At the HSE06 on r2SCAN geometries level, an O vacancy holding one H (charge 0; as H on metal; the missing O was bonded to 1 In, 1 Ga and 1 Zn; nearest metals Zn at 1.7 Å, In at 2.1 Å, Ga at 2.5 Å, Zn at 3.2 Å and Zn at 3.5 Å) in amorphous InGaZnO4 quenched at 270 K/ps (remark: not checked against measurements; a learned potential made the glass; this form is never the stable one in HSE06) shows an RMS field spread σB of the whole In, Ga and H EPR hyperfine pattern about its center of gravity of 123.0 mT, an overall ESR hyperfine broadening from In, Ga and H nuclei (standard deviation σ, single dominant nucleus excluded) of 9.8 mT and a spin PR (fraction of the ~170-atom supercell) of 0.041.